We ran HSE06 on CePt₂Ge₂ [P4/nmm] and found that its theoretical band gap is 0.0 eV.
When Mg₃Rh₂IrIn₃ [P-62m] is calculated with r2SCAN, the theoretical band gap is 0.0 eV.